Computed values

Within ωB97M-V//ωB97X-D3(BJ), an intermediate of the gas-phase reaction SiCl(CH3)3 + Si(CH3)(OSiH3)3 → Si(CH3)4 + SiCl(OSiH3)3 (singlet, whose only reacting bonds are the old Si-C and the new Si-C; second reactant: a molecular model of a methyl; surface modeled: a low-k organosilicate) (remark: not checked against measurements) is found to have an enthalpy at 298 K relative to the separated reactants of 190.4 kJ/mol. Within ωB97M-V//ωB97X-D3(BJ), an intermediate of the gas-phase ligand exchange IrF6 + BH3 → IrHF5 + BH2F (quartet, whose only reacting bonds are the old Ir-F and the new B-F) (remark: not checked against measurements; strong spin-orbit coupling is left out) is found to have an enthalpy at 298 K relative to the separated reactants of -91.5 kJ/mol.